First-principles data

lithium niobate-type zinc metagermanate | HSE06+BSE | BSE refractive index at 589 nm 2.077
ZnMg3STe3 (space group R3m), in the Cd3ZnSTe3 lattice | MACE-MPA-0 (machine-learned potential) | softest optical mode frequency at q = 0 (negative if unstable) 33.72 cm⁻¹
CuZnPt2Ba4Sb4 (space group Imm2), -2% axial strain in the [001] direction | r2SCAN+D3(BJ)-ATM | density of states within about 0.4 eV of the Fermi energy 0.221 states/eV per atom | strain energy 3.492 meV/atom | uniaxial stress (+ tensile, − compressive) -1.942 GPa
Ge2BiNbO6 (space group R3) | DFT-HSE06 | computed band gap Eg 2.62 eV
Ga2Al2P3Sb (space group P3m1) | DFT-r2SCAN | lattice parameter a 3.970 Å | c lattice constant 13.12 Å | density 3.784 g cm⁻³ | ⟨dNN⟩ 2.401 Å
ordered Zr0.25Ti0.75S2 (space group R-3m), at p = 3 GPa | PET-OMat-S (machine-learned potential) (remark: without LO-TO splitting) | ω_max(Γ) 374 cm⁻¹
KNbO2 (space group R3m) | vdW-DF-cx | formation enthalpy -2.37 eV/atom
CuGa2AsS2 (space group I-4m2) | DFT-HSE06 | computed direct gap Eg,dir 1.200 eV
Sr2SnS3Se (space group Ama2) | DFT-PBEsol | softest optical mode frequency at q = 0 (negative if unstable) 26.76 cm⁻¹
Zn2Ge2PAs3 (space group C2) | r2SCANh | average volume per atom 21.7 Å^3/atom
NiLaO3 (space group Imma), shear strain of +1.5% between the [010] and [001] directions | DFT-PBEsol (remark: without LO-TO splitting) | ω_max(Γ) 606 cm⁻¹
Al2Sr3As3P (space group C2) | DFT-r2SCAN | static dielectric constant ε0 15.1